orthorhombic RhTe3 [Pnma, no. 62] was studied in r2SCAN+D4, where its highest ρλ among the transport axes equals 140.1 10⁻¹⁶ Ω m² and its plasma frequency ratio (largest/intermediate) equals 2.8.